Calculated properties

Calculations on Rb2Mo3O9(TeO3) in P31c with G0W0@r2SCAN (with r2SCAN's spin-orbit coupling added) yield a theoretical direct QP gap (G₀W₀+SOC) of 4.55 eV and a theoretical G₀W₀+SOC gap difference Eg(direct) − Eg(fundamental) of 0.00 eV.

Calculations on WSb₂O₆ in Fmm2 with G0W0@r2SCAN (with r2SCAN's spin-orbit coupling added) yield a theoretical direct QP gap (G₀W₀+SOC) of 3.99 eV and a theoretical G₀W₀+SOC gap difference Eg(direct) − Eg(fundamental) of 0.11 eV.

With G0W0@r2SCAN (with r2SCAN's spin-orbit coupling added), we obtain for KAu3SnSi2Te6 in P312 a theoretical direct QP gap (G₀W₀+SOC) of 1.40 eV and a theoretical G₀W₀+SOC gap difference Eg(direct) − Eg(fundamental) of 0.13 eV.

With G0W0@r2SCAN, we obtain for carborundum (SiC) in Pbca a theoretical direct QP gap (G₀W₀+SOC) of 4.25 eV and a theoretical G₀W₀+SOC gap difference Eg(direct) − Eg(fundamental) of 0.39 eV.